Computed values

## hexagonal Sc$_2$As(10$\bar{1}$0) (space group P$\bar{6}$2m), film thickness 6.3 Å
hybrid DFT (HSE06) results
remark: doubtful: it includes the strain energy of another functional's geometry
γ$_{surf}$: 1.10 J m⁻²

## cubic Pd$_7$Au (space group Fm$\bar{3}$m), Li on the Pd site (next to 2 Au and 10 Pd), 1 out of 28
hybrid DFT (HSE06) results
electronic density of states near the Fermi level (within about 0.4 eV): 1.003 states/eV per atom

## orthorhombic Si$_2$CGe(100) (space group Fmm2), film thickness 3.5 Å
DFT (LDA) results
electron affinity (EA): 4.61 eV

## Ti4AlSnC2 (space group P-6m2), neutral Ti-on-Sn antisite, 32-atom cell, from the pure elements
OFR2 results
remark: doubtful: it includes the strain energy of another functional's geometry
formation enthalpy: 1.13 eV

## Ga3NAsSb (space group Imm2), (100) surface, 5.6 Å film
PET-OMat-S (machine-learned potential) results
γ$_{surf}$: 0.43 J m⁻²

## Ga$_4$BP$_4$Sb, film, in (11$\bar{2}$0) orientation,, about 8 Å thick, orientation given in the ordered crystal's axes, with nitrogen in place of the outermost phosphorus
DFT-PBEsol results
electron affinity (EA): 4.17 eV

## Co2Se3, (0001) film, about 10 Å thick, with Fe for the outermost Co
rVV10 results
remark: doubtful: the cells may differ in a second way, such as a distortion that only some of them made, so their differences needn't come from the stated change
electronic density of states near the Fermi level (within about 0.2 eV): 0.588 states/eV per atom

## tetragonal TiRhCu(110) (space group I4mm), film thickness 4.4 Å
hybrid DFT (HSE06) results
WF: 4.42 eV